When F_O in low-density a-InGaZnO₄ (5.53 g/cm³) (O site originally coordinated by Ga (1.87 Å) and three In (2.11, 2.24 and 2.42 Å)) is calculated with HSE06 (remark: a learned potential made the glass; not checked against measurements; one site in one model; includes a lasting rearrangement of the glass), the reaction energy of filling the O vacancy (negative if favourable) (from ½F2, charge 0 when empty and +1 when filled, Fermi level at the conduction band minimum) is -4.32 eV and the reaction energy of filling the O vacancy (negative if favourable) (from ½F2, charge +2 when empty and +1 when filled, Fermi level at the conduction band minimum) is -4.44 eV.

When the reaction CH3CH2CH2* → CH3CHCH2* + H* on Ru(0001) is calculated with rev-vdW-DF2 (remark: not checked against measurements), the reaction energy (each species adsorbed separately) is -0.52 eV.

When an O atom (bonded to 2 Zr at 2.10 to 2.20 Å and 2 Hf at 2.28 to 2.42 Å; 2.1 Å from the defect's centre; 2.5 Å into the orthorhombic Hf0.5Zr0.5O2 from the interface) at an O vacancy (charge +2; 3.0 Å into the orthorhombic Hf0.5Zr0.5O2 from the interface) in a stack of orthorhombic-phase (100) Hf₀.₅Zr₀.₅O₂ on top of a-SiO₂ is calculated with HSE06 (remark: one small model of the interface; the alloy is an ordered stand-in), the intrinsic-atomic-orbital (IAO) charge of O (ground state) is -0.83 e.

We ran HSE06-D3(BJ)//r²SCAN+rVV10 on the reaction O-HfI3* + H2O → O-HfI2(OH)* + HI (co-reactant's ligand exchange; following O-H* + HfI4 → O-HfI3* + HI; the grafted Hf is bonded to one O and one OH of the surface) on α-cristobalite SiO₂(101) terminated by 4.9 non-geminal single silanol groups per nm² (surface supercell of 1.63 nm²) (remark: r2SCAN+rVV10 missed its lab check on barriers) and found that its activation barrier (from the adsorbed state) is 1.13 eV, its transition-state energy (relative to the separated reactants) is -0.02 eV, its reverse barrier (from an intermediate) is 0.31 eV and its overall barrier (largest rise from any state to a later one, desorption included) is 1.39 eV.

We ran r²SCAN+rVV10 on a polar o-phase (Pca21) Hf₀.₅Zr₀.₅O₂ (100) film with 6 layers of metal ions and vacuum on both sides (polar c axis, alternating Hf and Zr planes, under +3% biaxial strain, clean surfaces) (remark: the same calculation in HSE06 missed its lab check; it may have no barrier to the lower form; only metastable; the k-mesh can miss a band edge) and found that its ionisation energy (from the bulk band edge, polarization's positive face) is 8.15 eV and its ionisation energy (from the bulk band edge, polarization's negative face) is 7.66 eV.

When the reaction GeH4(g) → GeH3* + H* (dissociative adsorption) at the two atoms of one dimer (bare Ge and bare Ge) on otherwise Cl-covered Ge(001)-2×1 (2.56 nm² cell) is calculated with RPBE//r²SCAN+rVV10 (remark: r2SCAN+rVV10 missed its lab check on barriers), the activation barrier (from the adsorbed state) is 1.08 eV and the transition-state energy (relative to the separated reactants) is 0.95 eV.

When surface decomposition of SiClF₃* to SiF₃* + Cl* on the Si termination of CoSi₂(111) is calculated with harmonic transition-state theory on optB88-vdW//rev-vdW-DF2 (remark: the same calculation in rev-vdW-DF2 missed its lab check on barriers), the log10 of the forward rate constant in s⁻¹ (200 °C) is 1.3, the log10 of the forward rate constant in s⁻¹ (300 °C) is 3.2, the log10 of the forward rate constant in s⁻¹ (400 °C) is 4.5, the log10 of the backward rate constant in s⁻¹ (300 °C, per site at unit coverages) is -2.0 and the log10 of the reaction probability per collision from the gas (300 °C) is -9.8.

When a shorted capacitor of polar (Pca21) Hf0.5Zr0.5O2 (111) between Rh(111) electrodes (8 cation planes thick, ordered alloy, fcc Rh strained to fit the film, abrupt single-domain model, polarization counted from cubic fluorite) is calculated with TASK on r²SCAN+rVV10 geometries (remark: the same calculation in HSE06 missed its lab check), the electron barrier (interface that the polarization points away from) is 2.46 eV, the electron barrier (interface that the polarization points toward) is 2.58 eV, the hole barrier (interface that the polarization points away from) is 2.86 eV and the hole barrier (interface that the polarization points toward) is 2.74 eV.

We ran r²SCAN+rVV10 on 2-atom Al nanocluster on adsorbate-free beta-Si₃N₄(0001) (lowest-energy geometry found, no chemical reaction with the support) (remark: this method missed its lab check; the surface is metastable, as it has a lower form) and found that its energy per atom relative to the bulk metal is -0.66 eV and its binding energy per atom against free atoms (positive if bound) is 4.40 eV.

When fluorine substituting for oxygen in amorphous indium gallium zinc oxide (In:Ga:Zn = 5:1:6) (O site originally coordinated by Ga (1.87 Å) and three Zn (2.02, 2.10 and 2.14 Å)) is calculated with HSE06 (remark: a learned potential made the glass; not checked against measurements; one site in one model; may include the glass's own relaxation), the transition level below conduction band (+1/-1) is -0.75 eV.

We ran optB88-vdW//rev-vdW-DF2 on the reaction Rh(cod)(Cp)* + H* → Rh(cod)* + CpH* on Rh(211) (cod: 1,5-cyclooctadiene) (remark: this method puts whole depositions too far uphill) and found that its reaction energy (each species adsorbed separately) is -1.45 eV.

We ran r²SCAN+rVV10 on the reaction O-[C5H13O2Si]* + MoO2Cl2 → O-MoO2Cl* + [C5H13O2Si]Cl* at a full inhibitor layer of trimethoxy(propyl)silane (bound by Si(nPr)(OMe)3 + H* → SiC5H13O2* + CH4O; 2.3 per nm²), less one molecule per cell, on hydroxylated m-ZrO₂(1̄11) surface (4.5 bridging OH/nm²) (supercell area of 1.33 nm²) (remark: not checked against measurements) and found that its transition-state energy (relative to the separated reactants) is -0.36 eV, its activation barrier (from the adsorbed state) is 2.15 eV and its reaction energy (from the separated reactants to the adsorbed products) is -1.43 eV.

We ran RPBE//r²SCAN+rVV10 on the reaction GeH3C4H9(g) → GeH2C4H9* + H* (dissociative adsorption) at two bonded surface atoms (bare Si and bare Si) on H/Si(110) surface, H-covered everywhere but the reaction site (surface supercell of 1.25 nm²) (remark: r2SCAN+rVV10 missed its lab check on barriers; other bonds change too; the product isn't quite the equation's) and found that its reverse barrier is 0.96 eV.

We ran r²SCAN-D4//ωB97X-D3(BJ) on gaseous MoBr2(CO)3 (name: dibromotricarbonylmolybdenum) (remark: not checked against measurements) and found that its anion vertical detachment energy is 3.78 eV.

When the reaction Ge (adatom) + Al (top layer) → Ge (top layer) + Al (adatom) (an adatom's exchange into the top layer) on clean AlN (101̄0) facet (surface supercell of 1.23 nm²) is calculated with rev-vdW-DF2//r²SCAN+rVV10 (remark: not checked against measurements), the activation barrier is 2.28 eV and the reverse barrier is 1.11 eV.

When the reaction BuPO3H2 → C4H10O3P* + H* (by C-H scission; BuPO3H2 = butylphosphonic acid) on pristine C54-TiSi₂(001) (supercell area of 1.57 nm²) is calculated with r²SCAN+rVV10 (remark: not checked against measurements; other bonds change too; the slab has a lower form), the reaction energy (from the separated reactants to the adsorbed products) is -1.43 eV.

When a freestanding 0.24 nm (111) film of cubic Au (gold) (Fm3̄m, cubic) (1 monolayer, 300 K, transport along [101̄]) is calculated with PBEsol + non-self-consistent spin-orbit coupling on rescaled r²SCAN geometries (remark: not checked against measurements), the ballistic conductance per width is 3.20 G₀/nm, the ballistic conductance per cross-sectional area is 1.05 ×10¹⁵ S/m², the ratio to the bulk's ballistic conductance per area is 1.15 and the ratio to the bulk's conductivity (at the same constant relaxation time) is 1.31.

We ran r²SCAN+rVV10 on the 180° domain wall on (31-40) in wurtzite CdSe (an IDB* with a kink every 3½ cells, whose step moves those kinks) and found that its mean bond length of Cd (inside a domain) is 2.643 Å, its mean bond length of Cd (at the wall) is 2.645 Å and its mean bond length of Cd (at the moving wall's transition state) is 2.641 Å.

When the reaction SiH2(NEt2)2 → SiH(NEt2)2* + H* (SiH2(NEt2)2 = bis(diethylamino)silane) at a full inhibitor layer of (dimethylamino)trimethylsilane (bound by SiMe3(NMe2) → SiC5H14N* + ½ H2; 2.0 per nm²), less one molecule per cell, on bare W(110) (1.48 nm² cell) is calculated with r²SCAN+rVV10 (remark: not checked against measurements), the transition-state energy (relative to the separated reactants) is -3.63 eV, the activation barrier (from the adsorbed state) is 0.02 eV, the shift of the transition-state energy by the inhibitor (inhibited less uninhibited surface, each at its best site) is 0.32 eV and the reaction energy (from the separated reactants to the adsorbed products) is -3.88 eV.

We ran B2GP-PLYP-D3(BJ)//ωB97X-D3(BJ) on gaseous RuF4 (name: ruthenium tetrafluoride) (remark: not checked against measurements; a ground state's spin is unsure) and found that its adiabatic ionization energy is 11.53 eV.

When an added oxygen atom in amorphous W₄N (no ZPVE, mean of per-cell values) is calculated with RPBE on rescaled r²SCAN geometries (remark: not checked against measurements; the glass itself settled at a site, which makes this unsure; a most stable site has a host atom moved to another place, and a lower one may have been missed; a learned potential made the glass), the solution energy at the most stable site (per atom, from triplet O2 gas) is -2.21 eV.

We ran RPBE//rev-vdW-DF2 on the reaction MoCp(CO)(NO)* → Mo(CO)(NO)* + (Cp)* on Mo(321) (remark: the barrier may be too low, as DFT didn't follow the whole path; the saddle is mainly another motion than the bond's breaking) and found that its activation barrier from the adsorbed reactant is 0.27 eV.

We ran CCSD(T)//ωB97X-D3(BJ) on OH⁻ formation from MgI(OH) by gas-phase DEA with loss of neutral MgI (remark: not checked against measurements) and found that its thermochemical threshold energy at 0 K is 2.91 eV.

When the C/Ir(111) penetration TS (1.7 C/nm², most stable subsurface site at depth ≤ 2.15 Å ↔ most stable site at depth 2.15–4.3 Å) is calculated with rev-vdW-DF2, the height of C above the clean surface's top atoms is -2.31 Å, the distance from C to the nearest Ir is 1.84 Å and the Bader charge of C is -0.41 e.

When a Ga atom (neighbours O at 1.83, 1.86, 1.86 and 1.87 Å; nearest metal Zn at 2.90 Å; 2.58 Å from the defect) at interstitial H (charge 0; as H on metal; nearest metals Zn at 1.7 Å, Zn at 2.4 Å, Ga at 2.6 Å, Zn at 2.9 Å and Ga at 3.0 Å) in amorphous Ga-Zn-O with Ga:Zn = 1:1 is calculated with r²SCAN (remark: a learned potential made the glass; this form is never the stable one in HSE06), the net s spin on the atom (in its PAW sphere) is -0.001 electrons, the net p spin on the atom (in its PAW sphere) is -0.002 electrons and the net d spin on the atom (in its PAW sphere) is 0.000 electrons.

When CH3OH adsorbed on Al-terminated RuAl(100) is calculated with detailed balance with unit sticking on r²SCAN+rVV10//rev-vdW-DF2 (remark: the same calculation in rev-vdW-DF2 missed its lab check on binding energies), the log10 of the desorption rate constant in s⁻¹ (200 °C) is 7.8, the log10 of the desorption rate constant in s⁻¹ (300 °C) is 9.2 and the log10 of the desorption rate constant in s⁻¹ (400 °C) is 10.1.

When In–P bond scission in aqueous In(OH)₂(H₂O)-PH₂, a molecular model of InP, by H2O with the aid of NH₃ (hydrolysis reaction, 3 additional explicit waters, etchant concentration 1 mol/L) is calculated with LC-ωPBE-D3(BJ)/SMD//B3LYP-D4 (remark: this method missed its lab check; includes the metal's uptake of water; the metal may hold too few waters), the Gibbs energy of the reactant complex relative to the separated reactants (25 °C) is -12.5 kJ/mol, the Gibbs energy of the first transition state relative to the separated reactants (H transfer, 25 °C) is 71.1 kJ/mol, the Gibbs energy of the intermediate relative to the separated reactants (with the bond whole and no new group other than water on the metal, 25 °C) is 21.6 kJ/mol and the Gibbs energy of the product complex relative to the separated reactants (25 °C) is 15.5 kJ/mol.

When C at the asymmetric 104° grain boundary (2 -3 5)/(-1 0 -1) in MnP-type NiSi (lowest configuration found in the search, areal density 3.16 solute atoms/nm²) is calculated with RPBE (remark: not checked against measurements; the solute changed the boundary's structure; a lower structure may exist; may depend on the cell's size), the segregation energy from its most stable site in bulk NiSi (negative if bound) (mean per solute atom) is -1.99 eV.

We ran rev-vdW-DF2 on r²SCAN+rVV10 geometries on the reaction Si-N + H2O → Si-OH + H-N of one molecule with one Si-N bond in Si-rich a-SiN:H with 13 at.% H (Si₅₂N₅₆H₁₆ model) (at one 1.75 Å bond picked for a low transition state, with the attacked Si bonded to 3 N and 1 Si, and the leaving N to 1 H and 2 Si at angles of 109° and 123° to the bond) (remark: not checked against measurements; the glass is a bond-switching model) and found that its energy of the molecule beside the bond before it reacts (relative to the free gas and the empty glass) is -0.52 eV.

We ran HSE06 on Rh at the Zn position (Rh_{Zn}) in B4 zinc(II) oxide (chemical potentials referenced to the elemental phases) (remark: a hybrid suits this metal reservoir poorly; not checked against measurements) and found that its formation energy with Fermi level in mid gap is 3.47 eV, its most stable charge with Fermi level in mid gap is 0.00 e, its formation energy with Fermi level at valence band top (charge +2) is 1.26 eV, its formation energy with Fermi level at valence band top (charge +1) is 2.27 eV and its formation energy with Fermi level at valence band top (charge 0) is 3.47 eV.

When interstitial hydrogen near the interface between amorphous Al₂O₃ and the underlying amorphous In₃GaZn₂O₈ (3.2 Å inside a-Al₂O₃ from interface 1, coordinated by 1 O (q = +1) or by 2 Al and 1 Zn (q = -1)) is calculated with HSE06 (remark: one site in one model; its depth differs with its charge; this method missed its lab check), the effective correlation energy U (charge 0) is -3.26 eV.

We ran ωB97M-V//PBE0-D3(BJ) on the gas-phase reaction Se(nPr)2 → SeH(nPr) + propene (remark: not checked against measurements) and found that its reaction enthalpy at 298 K is 81.7 kJ/mol, its Gibbs energy of reaction at 298 K and 1 bar is 27 kJ/mol, its Gibbs energy of reaction at 500 K and 1 bar is -13 kJ/mol and its Gibbs energy of reaction at 700 K and 1 bar is -52 kJ/mol.